Formula; Space group; System; Functional; Result
shcherbinaite (V₂O₅); -; substitutional arsenic on the oxygen site (As_O) (1-fold site), 1 out of 20; r2SCAN+rVV10; substitution energy 2.3 eV
YCu3Ga2; P63/mmc; -; r2SCAN; "lattice constant a 4.103 Å; lattice constant c 13.19 Å"
B3 Ca1 N6 Sr4; Im3̄m, No. 229; substitutional oxygen on the nitrogen site (O_N), 1 out of 12; PBEsol; density of states within about 0.4 eV of the Fermi level 0.151 states/eV per atom
Fe2Co2Ni; R3m; (11-20) surface, 6.2 Å film; PBEsol; "density of states within about 0.2 eV of the Fermi level 1.204 states/eV per atom; spin polarisation near the Fermi level -66.06 %; largest spin moment on one atom 2.940 μB"
Cd1 Hg5 S2 Se4; P1, No. 1; -; PET-OMAD-S (machine-learned potential); bulk modulus 52 GPa
Al1 Co1 U1 (101̄0); P6̄2m, No. 189; slab thickness = 11.2 Å; PBEsol; surface energy 2.1 J/m2
Al1 In6 Mg5 (0 0 1); Immm, No. 71; slab thickness = 20.4 Å; HSE06; work function 3.9 eV
Hf3AuCu2Zn3; P-62m; (10-10) surface, 6.0 Å film; LDA; density of states within about 0.2 eV of the Fermi level 1.240 states/eV per atom
ordered Mg₀.₂Hg₀.₄Zn₀.₄Te (1 0 0); I4̄m2, No. 119; slab thickness = 6.7 Å; PBEsol; calculated band gap 0.9 eV
O2 Ti5 (0 0 1); C2/c, No. 15; slab thickness = 10.7 Å; r2SCAN; density of states within about 0.2 eV of the Fermi level 0.735 states/eV per atom
Ba2 H1 I1 O1; C2/m, No. 12; -; MACE-MPA-0 (machine-learned potential); volume 30 Å³/atom
Sc2In2GaN5; Immm; (010) surface, 9.1 Å film; r2SCAN; ionization energy 4.3 eV